Calculated properties

formula & symmetry & case & functional & remark & result \\
\hline
Ag2SnS2Se(100) surface & Cmc21, no. 36 & slab thickness = 18.3 Å & LDA & - & VBM depth below vacuum 5.5 eV \\
Cd2SSe & P3m1 & - & r2SCAN & - & calculated E_g 1.2 eV \\
Co2Al5 & P63/mmc, no. 194 & aluminum-site germanium (Ge_Al) (next to 10 Al and 3 Co), on 1 of 20 sublattice sites & r2SCAN & - & cell parameter a 7.611 Å; c lattice constant 7.521 Å; average distance from the dopant site to its 13 nearest neighbors 2.801 Å; relative change in mean atomic volume 0.205 % \\
RhPCl2 & P3m1, no. 156 & free-standing 2D crystal, N = 3 layers & HSE06+D3 & - & calculated direct gap E_g,dir 2.066 eV \\
Re3SnS4Te4 & R3m, no. 160 & tellurium-site bismuth (Bi_Te) (next to 2 Re and 1 Sn), on 1 of 16 sublattice sites & HSE06 & - & electronic density of states near the Fermi level (within about 0.4 eV) 0.330 states/eV per atom \\
SrCu2O3 & Cmmm, no. 65 & strontium-site bismuth (Bi_Sr), on 1 of 6 sublattice sites & vdW-DF3-opt1 & - & electronic density of states near the Fermi level (within about 0.4 eV) 0.314 states/eV per atom \\
Cu2MoSe4 & I-42m, no. 121 & free-standing 2D crystal, N = 2 layers & optB86b-vdW & - & VBM depth below vacuum 5.4 eV \\
ZrTaMo2S8 & P-6m2 & neutral Mo-on-S antisite (site 2 of 4), 36-atom cell, from the pure elements & HSE06 & doubtful: it includes the strain energy of another functional's geometry & E_form 4.0 eV \\
NaFeH3 & P63/mmc & - & PBEsol+SOC & - & electronic density of states near the Fermi level (within about 0.2 eV) 0.467 states/eV per atom; max. atomic spin moment m_s 1.770 μB; largest single-atom μ_orb (magnitude) 0.040 μB \\
YNi3AuB & P-31m, no. 162 & boron-site gallium (Ga_B), on 1 of 6 sublattice sites & SCAN+rVV10 & - & electronic density of states near the Fermi level (within about 0.4 eV) 0.453 states/eV per atom \\
Zr6PtPd & I4/mmm & (100) surface, 4.7 Å film & HSE12s & - & calculated E_g 0.0 eV \\
La4YGa5 & P4/mmm & (101) surface, 7.2 Å film & PBEsol & - & workfunction 3.4 eV \\
CsInBiH(11-20) surface & P3m1, no. 156 & slab thickness = 4.8 Å & MVS & - & electron affinity 2.3 eV \\
BN & F-43m & neutral N interstitial, 54-atom cell, B-rich & PBEsol & - & E_form 12.0 eV \\
Ca4Al6O13 & I-43m & - & rev-vdW-DF2 & - & calculated widest gap in the density of states around E_F 3.921 eV; calculated HOMO-LUMO gap 3.921 eV \\
HfWN(11-20) surface & P3m1, no. 156 & slab thickness = 7.8 Å & r2SCAN & - & electronic density of states near the Fermi level (within about 0.2 eV) 0.544 states/eV per atom \\
Zr2Sn & Pnma & (001) surface, 4.6 Å film & PBEsol & - & surface energy per unit area 1.8 J m⁻² \\
Ni5AuAgIn5 & Cm, no. 8 & nickel-site copper (Cu_Ni) (site 1 of 3), on 1 of 15 sublattice sites & r2SCAN & - & electronic density of states near the Fermi level (within about 0.4 eV) 0.468 states/eV per atom \\
hexagonal PdTe & - & tellurium-site phosphorus (P_Te), on 1 of 16 sublattice sites & r2SCAN+SOC & doubtful: it includes the strain energy of another functional's geometry & substitution energy E_sub 0.5 eV \\
AlGaSeSTe & Cc, no. 9 & - & WC & - & bulk modulus B_0 25 GPa \\
Hf3Pd3Zn2 & P63/mcm & In substituting for Zn, 1 in 8 & PBEsol & doubtful: the average over energy may be far from the value at the Fermi level itself, and can even change the other way & electronic density of states near the Fermi level (within about 0.4 eV) 0.613 states/eV per atom \\
KCuCl2(10-10) surface & R-3m, no. 166 & slab thickness = 9.8 Å & HSE06 & - & VBM depth below vacuum 5.3 eV \\
Hf2Ge & I4/mcm, no. 140 & germanium-site chromium (Cr_Ge), on 1 of 8 sublattice sites & MS1 & - & electronic density of states near the Fermi level (within about 0.4 eV) 0.624 states/eV per atom; spin polarization P close to the Fermi level 5.46 %; net spin magnetic moment per cell 4.121 μB; max. atomic spin moment m_s 2.977 μB \\
Ti4FeCoIn2 & P-1, no. 2 & - & r2SCAN & - & calculated E_g 0.0 eV \\
Ag3Cu & R-3m, no. 166 & - & PET-OMat-S (machine-learned potential) & - & C44 21.87 GPa; Poisson's ratio (Voigt–Reuss–Hill average) 0.382; longitudinal sound speed in the polycrystalline material 3.611 km s⁻¹; v_t (polycrystal) 1.579 km s⁻¹; Debye temperature from elastic constants 208.8 K \\
ZrSnS4 & Pmn21, no. 31 & free-standing 2D crystal, N = 2 layers & r2SCAN+rVV10 & - & VBM depth below vacuum 6.9 eV \\
InGa5Sb3Bi2As & Pmm2, no. 25 & - & PET-MAD-S 1.6 (machine-learned potential) & - & v_t (polycrystal) 2.101 km s⁻¹; Debye temperature from elastic constants 224.1 K \\
TaNb4Cu4Si4 & I4/m, no. 87 & copper-site iron (Fe_Cu), on 1 of 8 sublattice sites & r2SCAN & - & substitution energy E_sub 0.5 eV \\
Ba3RaTe4 & Pm-3m, no. 221 & - & r2SCAN+rVV10 & - & calculated E_g 2.0 eV \\
2H-NbSe2 & - & niobium-site tungsten (W_Nb), on 1 of 8 sublattice sites & HSE06 & doubtful: it includes the strain energy of another functional's geometry & substitution energy E_sub 1.0 eV \\
FeSn4 & P4/mcc, no. 124 & - & PBEsol & - & E_form 0.0 eV/atom \\
Sn2TiO4 & P42/mbc & Ir substituting for Sn, 1 in 8 & r2SCAN+D3(BJ) & - & substitution energy E_sub 4.6 eV \\